First-principles data

formula & space group & theory & result \\
\hline
Zn₅Au₄Y₂ & Fmmm & r2SCAN meta-GGA & mean Bader charge (Y) 1.79 e; mean Bader charge (Au) -1.05 e; mean Bader charge (Zn) 0.12 e \\
PuTl₃Sb₂Te₆ & C2/m & r²SCAN+rVV10 & mean Bader charge (Tl) 0.45 e; mean Bader charge (Pu) 1.57 e; mean Bader charge (Sb) 0.68 e; mean Bader charge (Te) -0.71 e \\
SmBa₂SbO₆ & Fm3̄m & r2SCAN meta-GGA & mean Bader charge (Ba) 1.59 e; mean Bader charge (Sm) 2.17 e; mean Bader charge (Sb) 3.05 e; mean Bader charge (O) -1.40 e \\
WSnCaO₆ & P3̄1c & r2SCAN meta-GGA & mean Bader charge (Ca) 1.68 e; mean Bader charge (Sn) 2.59 e; mean Bader charge (W) 3.16 e; mean Bader charge (O) -1.24 e \\
Rh₅MoZr₆ & Cmmm & r2SCAN meta-GGA & mean Bader charge (Zr) 1.50 e; mean Bader charge (Mo) -1.06 e; mean Bader charge (Rh) -1.59 e \\
VRhIr2 & Ama2 & r2SCAN meta-GGA & mean Bader charge (V) 1.36 e; mean Bader charge (Rh) -0.28 e; mean Bader charge (Ir) -0.54 e \\
CoErC₂ & Amm2 & r2SCAN meta-GGA & mean Bader charge (Er) 1.82 e; mean Bader charge (Co) 0.13 e; mean Bader charge (C) -0.97 e \\
AlFeMnMoV & R3m & r2SCAN meta-GGA & mean Bader charge (V) 0.61 e; mean Bader charge (Mo) -0.58 e; mean Bader charge (Mn) -0.26 e; mean Bader charge (Fe) -0.61 e; mean Bader charge (Al) 0.83 e \\
InCu₂Y & P6₃/mmc & r2SCAN meta-GGA & mean Bader charge (Y) 1.65 e; mean Bader charge (Cu) -0.71 e; mean Bader charge (In) -0.22 e \\
CuLi₂F₅ & C2/c & r2SCAN meta-GGA & mean Bader charge (Li) 0.92 e; mean Bader charge (Cu) 1.76 e; mean Bader charge (F) -0.72 e \\
ordered Hf₀.₃₇₅Zr₀.₆₂₅N & R3̄m & r2SCAN meta-GGA & mean Bader charge (Hf) 2.12 e; mean Bader charge (Zr) 1.92 e; mean Bader charge (N) -2.00 e \\
Mn₃MgCu₂O₈ & P4₃32 & r²SCAN+U & mean Bader charge (Cu) 0.88 e; mean Bader charge (Mg) 1.76 e; mean Bader charge (Mn) 1.95 e; mean Bader charge (O) -1.17 e \\
IrRhCa₂Ge₄ & Amm2 & r2SCAN meta-GGA & mean Bader charge (Ca) 1.39 e; mean Bader charge (Rh) -0.96 e; mean Bader charge (Ir) -1.29 e; mean Bader charge (Ge) -0.13 e \\
K₂Rb₂F₅ & Cmce & r2SCAN meta-GGA & mean Bader charge (Rb) 0.90 e; mean Bader charge (K) 0.88 e; mean Bader charge (F) -0.71 e \\
U₂ScCs₃Se₆ & C2/m & r²SCAN+rVV10 & mean Bader charge (Cs) 0.76 e; mean Bader charge (Sc) 1.80 e; mean Bader charge (U) 1.85 e; mean Bader charge (Se) -1.30 e \\
Ba2Ag2Sn & C2/c & r2SCAN meta-GGA & mean Bader charge (Ba) 1.19 e; mean Bader charge (Ag) -0.65 e; mean Bader charge (Sn) -1.07 e \\
LaAu₃(CN)₆·3H₂O & P6₃/mcm & r²SCAN+rVV10 & mean Bader charge (La) 2.36 e; mean Bader charge (Au) 0.34 e; mean Bader charge (C) 0.91 e; mean Bader charge (O) -1.25 e; mean Bader charge (N) -1.48 e; mean Bader charge (H) 0.63 e \\
PdDyGe & Pmmn & r2SCAN meta-GGA & mean Bader charge (Dy) 1.63 e; mean Bader charge (Pd) -0.99 e; mean Bader charge (Ge) -0.63 e \\
Ru₃DyB₂ & P6/mmm & r2SCAN meta-GGA & mean Bader charge (Dy) 1.57 e; mean Bader charge (Ru) -0.32 e; mean Bader charge (B) -0.30 e \\
Zr₃Sr₂O₈ & C2/m & r2SCAN meta-GGA & mean Bader charge (Sr) 1.65 e; mean Bader charge (Zr) 2.62 e; mean Bader charge (O) -1.39 e \\
Au₅Pd₂V & Pbam & r2SCAN meta-GGA & mean Bader charge (V) 1.31 e; mean Bader charge (Pd) -0.07 e; mean Bader charge (Au) -0.23 e \\
InZn₂AuSr & Imm2 & r2SCAN meta-GGA & mean Bader charge (Sr) 1.42 e; mean Bader charge (Au) -1.20 e; mean Bader charge (Zn) -0.15 e; mean Bader charge (In) 0.07 e \\
Ta₃RuRb₂O₁₂ & R3̄m & r2SCAN meta-GGA & mean Bader charge (Rb) 0.92 e; mean Bader charge (Ru) 2.45 e; mean Bader charge (Ta) 3.06 e; mean Bader charge (O) -1.12 e \\
YAgZn2 & Fm-3m & r2SCAN meta-GGA & mean Bader charge (Y) 1.54 e; mean Bader charge (Ag) -0.70 e; mean Bader charge (Zn) -0.42 e \\
Na2UF6 & P321 & r²SCAN+U & mean Bader charge (Na) 0.91 e; mean Bader charge (U) 2.91 e; mean Bader charge (F) -0.79 e \\
CaAu2Zn2 & P4/nmm & r2SCAN meta-GGA & mean Bader charge (Ca) 1.48 e; mean Bader charge (Au) -1.01 e; mean Bader charge (Zn) 0.27 e \\
V₂NaCl₆ & C2/m & r²SCAN+U & mean Bader charge (Na) 0.90 e; mean Bader charge (V) 1.64 e; mean Bader charge (Cl) -0.70 e \\
NaPdS₂O₈ & C2/m & r2SCAN meta-GGA & mean Bader charge (Na) 0.92 e; mean Bader charge (Pd) 1.46 e; mean Bader charge (S) 4.05 e; mean Bader charge (O) -1.31 e \\
ThCr2Si2-type SrCo2P2 & I4/mmm & r2SCAN meta-GGA & mean Bader charge (Sr) 1.42 e; mean Bader charge (Co) 0.12 e; mean Bader charge (P) -0.83 e \\
WScYO₆ & P3̄1c & r2SCAN meta-GGA & mean Bader charge (Y) 2.35 e; mean Bader charge (Sc) 2.10 e; mean Bader charge (W) 3.15 e; mean Bader charge (O) -1.27 e \\
C₁₀H₁₆ClNO₄ & P2₁/m & r²SCAN+rVV10 & mean Bader charge (C) 0.01 e; mean Bader charge (H) 0.12 e; mean Bader charge (O) -1.06 e; mean Bader charge (N) -1.15 e; mean Bader charge (Cl) 3.32 e \\
PuU₂Rb₃Te₆ & C2/m & r²SCAN+rVV10 & mean Bader charge (Rb) 0.78 e; mean Bader charge (U) 1.74 e; mean Bader charge (Pu) 1.58 e; mean Bader charge (Te) -1.23 e \\